DFT results

## NbO2At (space group No. 63)
rVV10 results
lowest optical phonon frequency at Γ (imaginary shown as negative): -114.8 cm^-1

## ordered InSBr0.5I0.5 (space group No. 25)
HSE06+D3(BJ) results
lowest optical phonon frequency at Γ (imaginary shown as negative): 50.79 cm^-1

## ordered Sn1.5GeSi0.5N4 (space group No. 160), at 6 GPa
r2SCAN meta-GGA results
lowest optical phonon frequency at Γ (imaginary shown as negative): 98.15 cm^-1
directionally averaged lattice thermal conductivity κL at 300 K: 26.24 W/(m K)
κph(300 K) perpendicular to the c axis: 24.63 W/(m K)
lattice contribution to the c-axis thermal conductivity at 300 K: 29.47 W/(m K)
isotopically pure lattice thermal conductivity κ_pure at 300 K, averaged over x, y and z: 27.41 W/(m K)

## LaNbO4 (space group I41/a), +3% uniaxial strain along [001], other dimensions held
DFT (PBEsol) results
lowest optical phonon frequency at Γ (imaginary shown as negative): 77.96 cm^-1
mean high-frequency relative permittivity: 4.675
polarization-averaged long-wavelength refractive index: 2.162
birefringence (ne − no): -0.049
observed: unstrained LaNbO4 (C2/c): refractive index = 2.087 (at 589 nm, least principal value)

## Hg2Zn4TeSSe4 (space group No. 5), +3.6% shear deformation between [100] and [010]
Stillinger-Weber (force field) results
lowest optical phonon frequency at Γ (imaginary shown as negative): 63.65 cm^-1

## VFe4AlSi2 (space group R-3m), -2.25% biaxial strain in the (10-10) plane
HISS results
lowest optical phonon frequency at Γ (imaginary shown as negative): 245.1 cm^-1

## rutile VO2 (space group P42/mnm)
vdW-DF-cx results
lowest optical phonon frequency at Γ (imaginary shown as negative): -188.1 cm^-1

## ScPd2Cu (space group P4/mmm)
r2SCAN meta-GGA results
lowest optical phonon frequency at Γ (imaginary shown as negative): 138.2 cm^-1
ρab (phonon-limited, 300 K): 19.53 uOhm cm
c-axis electron-phonon resistivity at 300 K: 13.57 uOhm cm
e-ph coupling constant: 0.119
electron mean free path at 300 K: 41.28 nm

## chalcopyrite AuInTe2, with the lattice vectors of AgInTe2
DFT (PBEsol) results
lowest optical phonon frequency at Γ (imaginary shown as negative): 22.78 cm^-1

## MgLiCuSnS4 (space group No. 82)
HSE06 hybrid DFT results
lowest optical phonon frequency at Γ (imaginary shown as negative): 83.36 cm^-1

## Cd2Hg4STe5 (space group No. 156)
PET-OMAD-S (machine-learned potential) results
lowest optical phonon frequency at Γ (imaginary shown as negative): 12.17 cm^-1

## NaSc2BiO6 (space group No. 146), at 16 GPa
DFT (PBEsol) results
lowest optical phonon frequency at Γ (imaginary shown as negative): 163.8 cm^-1

## Al3As2Sb (space group No. 44)
DFT (PBEsol) results
lowest optical phonon frequency at Γ (imaginary shown as negative): 71.28 cm^-1

## Nb4RuMo3 (space group P4/mmm)
PET-MAD-S 1.6 (machine-learned potential) results
lowest optical phonon frequency at Γ (imaginary shown as negative): 60.04 cm^-1

## C5Si3 (space group No. 38)
r2SCAN meta-GGA results
lowest optical phonon frequency at Γ (imaginary shown as negative): -48.50 cm^-1

## RbCsY2Se4 (space group P-6m2)
PET-OMAD-S (machine-learned potential) results
lowest optical phonon frequency at Γ (imaginary shown as negative): 36.22 cm^-1